{"compound": "iron cluster (n = 3) on a monolayer MoSe₂ support", "system": "lowest-energy 3D or upright configuration", "method": "r2SCAN+rVV10", "shortest Fe-Fe internuclear distance in the cluster [Å]": 2.24, "d_min to surface Se [Å]": 2.29, "total Bader charge of the cluster [e]": 0.79, "net spin magnetization of the cluster by Hirshfeld partitioning [Bohr magnetons]": 8.6, "adhesion energy relative to the free cluster frozen in its supported geometry (positive = bound) [eV]": 2.33}
{"compound": "Fe2/MoS₂ monolayer, freestanding, with 1 in 16 top S atoms vacant", "system": "lowest-energy flat-lying configuration", "method": "r2SCAN+rVV10", "remark": "its magnetic state differs between methods", "shortest Fe-Fe internuclear distance in the cluster [Å]": 2.17, "d_min to surface S [Å]": 2.32, "total Bader charge of the cluster [e]": 0.73, "net spin magnetization of the cluster by Hirshfeld partitioning [Bohr magnetons]": 4.9, "adhesion energy relative to the free cluster frozen in its supported geometry (positive = bound) [eV]": 4.67}